ordered GaTe0.5Se0.5 (P3m1), two-dimensional crystal, 1-layer slab by r2SCAN+D3(BJ) (remark: doubtful) => E_vac − E_VBM 5.34 eV